formula & system & method & remark & slope of the formation energy with tensile biaxial strain in the (001) plane (charge +2, Fermi level at the valence band top) [meV/%] & slope of the formation energy with tensile strain under uniaxial stress along [100] (charge +2, Fermi level at the valence band top, minimum over orientations) [meV/%] & slope of the formation energy with tensile strain under uniaxial stress along [100] (charge +2, Fermi level at the valence band top, maximum over orientations) [meV/%] \\
\hline
alpha-quartz SiO$_{2}$ & Ag$_{\mathrm{i}}$, lowest-energy configuration for each charge state & DD-r2SCAN & the supercell may bias an open shell's anisotropy; not checked against measurements & -49 & -41 & 19 \\